Formula & Space group & Theory & Remark & Cross-section at the first peak of the O K edge by the Bethe-Salpeter equation [Mb] \\
\hline
NOF & Pnma & the Bethe-Salpeter equation for an X-ray absorption spectrum (on r2SCAN's bands) & - & 4.75 \\
tin(II) oxide (SnO) & Cmce & the Bethe-Salpeter equation for an X-ray absorption spectrum (on r2SCAN's bands) & - & 1.90 \\
Cs2Sb2(O2)F10 & P2/m & the Bethe-Salpeter equation for an X-ray absorption spectrum (on r2SCAN's bands) & - & 5.21 \\
(NO)(B2F7) & P21 & the Bethe-Salpeter equation for an X-ray absorption spectrum (on r2SCAN's bands) & - & 9.69 \\
Ag2NOF7 & P1 & the Bethe-Salpeter equation for an X-ray absorption spectrum (on r2SCAN's bands) & - & 8.83 \\
(NO)(PF6) & R3m & the Bethe-Salpeter equation for an X-ray absorption spectrum (on r2SCAN's bands) & - & 10.58 \\
BaY3(O2)F9 & P-6m2 & the Bethe-Salpeter equation for an X-ray absorption spectrum (on r2SCAN's bands) & - & 6.06 \\
NdBiOS2 & P4/nmm & the Bethe-Salpeter equation for an X-ray absorption spectrum (on r2SCAN's bands) & - & 0.96 \\
diboron trioxide-II & - & the Bethe-Salpeter equation for an X-ray absorption spectrum (on r2SCAN's bands) & at one of O's 2 sites & 3.54 \\
RuNOF3 & Aea2 & the Bethe-Salpeter equation for an X-ray absorption spectrum (on r2SCAN's bands) & - & 7.14 \\
K3(O2)Br & P4/mmm & the Bethe-Salpeter equation for an X-ray absorption spectrum (on r2SCAN's bands) & - & 5.49 \\
tantalum oxide tribromide (TaOBr3) & P42/mnm & the Bethe-Salpeter equation for an X-ray absorption spectrum (on r2SCAN's bands) & - & 3.16 \\
hypochlorous anhydride (Cl2O) & Imm2 & the Bethe-Salpeter equation for an X-ray absorption spectrum (on r2SCAN's bands) & - & 4.26 \\
oxygen difluoride (OF2) & Aea2 & the Bethe-Salpeter equation for an X-ray absorption spectrum (on r2SCAN's bands) & - & 10.64 \\
Ga3OCl5 & P21/c & the Bethe-Salpeter equation for an X-ray absorption spectrum (on r2SCAN's bands) & - & 3.07 \\
ScRuNOF6 & Ima2 & the Bethe-Salpeter equation for an X-ray absorption spectrum (on r2SCAN's bands) & - & 6.82 \\